| Crystal | Space group | System | Method | Result |
|---|---|---|---|---|
| Bi$_{2}$Sb$_{4}$SeTe$_{8}$ | Cm | +4.5% biaxial strain parallel to (100) | SevenNet-l3i5+D3(BJ) (machine-learned potential) | average volume per atom 32.6 Å³/atom |
| CrGe$_{2}$S$_{3}$ | Immm | - | PBEsol | computed electronic band gap 0.00 eV |